First-principles data

formula & experimental value & functional & formation energy from the elements [eV per atom] \\
\hline
C11b Cr₂Al & formation enthalpy = -0.113 eV/atom (C11) & DFT (r2SCAN) & 0.03 \\